Calculated properties

Within WC, RuNiCoAl2 (space group I4mm, no. 107) is found to have a computed E_gap of 0.00 eV. MgCdZnO3 (space group P3m1) was studied in PBEsol, where its C33 equals 221.6 GPa and its C44 equals 20.35 GPa.